Calculated properties

At the rVV10 level, TaMn3S8 (space group R-3m) shows an average DOS within approximately ±0.4 eV of the Fermi level of 0.400 states/eV per atom, a spin polarization around the Fermi energy of -61.08 %, a polycrystalline shear modulus in the Voigt-Reuss-Hill approximation of 20.15 GPa, a Hill-averaged Young's modulus of 52.00 GPa, a C11 of 129.4 GPa and a C12 of 28.63 GPa.
At the HSE06 level, W4AlC (space group I422) shows an average DOS within approximately ±0.4 eV of the Fermi level of 0.429 states/eV per atom and a highest phonon frequency at q = 0 for the cell used in the calculation of 539.2 cm⁻¹.